We ran r2SCAN meta-GGA on the Ba$_2$SrMg$_2$Cu$_2$P$_4$(0001) surface [P$\bar{3}$m1] and found that its E$_{surf}$ is 0.78 J m⁻².

When the Si$_5$O$_4$N$_4$(010) surface [Pmc2$_1$] is calculated with r2SCAN meta-GGA, the E$_{surf}$ is 1.79 J m⁻².